Simulation summary

r2SCAN+U gives MoAlO₃ in C2/c (remark: without scattering by spins) a κL along a at room temperature (BTE, r2SCAN+U) of 23.01 W/(m·K), a κ_lat,b (300 K, BTE, r²SCAN+U) of 20.60 W/(m·K), a phonon thermal conductivity in the c direction at room temperature from the BTE with r2SCAN+U force constants of 23.02 W/(m·K), a lattice thermal conductivity along the most conductive direction at room temperature (BTE, r2SCAN+U) of 24.06 W/(m·K) and a directionally averaged isotopically pure lattice thermal conductivity κ_lat at room temperature from the Boltzmann transport equation with r²SCAN+U of 22.42 W/(m·K).